Calculated properties

We ran r2SCAN on a (201)-oriented surface of CuRh2Pr2 (No. 15) and found that its γ_surf is 1.24 J/m2.
When Sn2Ga2S5 (No. 33) is calculated with r2SCAN, the compression modulus is 27 GPa.
We ran r2SCAN with the coupling to phonons on ZrNbC2 (R-3m) and found that its Sommerfeld constant from r2SCAN with any spin-orbit coupling correction included is 4.67 mJ/(mol K²).
We ran r2SCAN on AlAuY (No. 62) and found that its V/N is 20.7 Å³ per atom.
We ran PBEsol on TiHf4N4 (No. 87) (wavelength: 633, thickness: 10) and found that its CIELAB a* − b* is -11.5.
When AgCu5 (No. 123) is calculated with anisotropic Eliashberg theory in r2SCAN, the anisotropic Eliashberg Tc with the r2SCAN functional (incl. SOC correction, if any) is 0.0 K.
When NiHo2Si (No. 38) is calculated with PBEsol with the coupling to phonons, the Sommerfeld coefficient is 8.45 mJ/(mol K²).
We ran r2SCAN on a (101)-oriented surface of C54-titanium disilicide and found that its vacuum work function is 4.95 eV. As measured, TiSi2 (Fddd) has a work function of 4 eV (approximate mid-value of reported values).
When Nd6TbSe8 (Fm-3m) is calculated with r2SCAN, the density is 6.54 g/cm^3, the E_hull (compound itself excluded from the hull) is -4 meV/atom and the N(EF) is 0.38 per eV per atom.
We ran r2SCAN on a (0001)-oriented surface of Co9Zr2Th (No. 166) and found that its γ_surf is 2.10 J/m2.
When SnZnLu (No. 194) is calculated with anisotropic Eliashberg theory in r2SCAN, the superconducting transition temperature from anisotropic Eliashberg theory with the r2SCAN functional is 0.0 K.
We ran r2SCAN+rVV10 on CaC2O2N2 (calcium cyanate) (No. 9) and found that its magnetic moment per atom is 0.00 μB per atom.
When Ca2GeO4 (Pnma) is calculated with r2SCAN, the lattice thermal conductivity κa at 300 K from r2SCAN BTE calculations is 5.13 W/(m·K), the phonon thermal conductivity along b at 300 K from r²SCAN Boltzmann transport calculations is 7.95 W/(m·K), the r2SCAN BTE lattice thermal conductivity along c at 300 K is 8.07 W/(m·K), the phonon MFP at 50% of cumulative κL at 300 K from the Boltzmann transport equation with r2SCAN is 48.3 nm, the κL (avg., isotopically pure, 300 K, r2SCAN-BTE) is 7.18 W/(m·K) and the relative weight of four-phonon processes in the scattering of heat-conducting phonons at 300 K (r2SCAN Boltzmann transport) is 3.2 %. In experiments on Ca2GeO4 (cunyite, Pnma), the thermal conductivity is 3 W/(m K) (298 K, Cr4+-doped laser crystal).
We ran r2SCAN on HfY4N5 (No. 87) and found that its E_form is -1.97 eV atom⁻¹.
When In3AgAs2Te2 (No. 115) is calculated with HSE06, the HSE06 BTE mean free path Λ50 at 50% thermal conductivity accumulation at 300 K is 37.3 nm and the τ_4ph⁻¹/τ_tot⁻¹ for heat-carrying phonons at T = 300 K (HSE06, Boltzmann equation) is 23.5 %.
We ran r2SCAN on Gd2BaSe4 (No. 62) and found that its E_form is -2.28 eV atom⁻¹.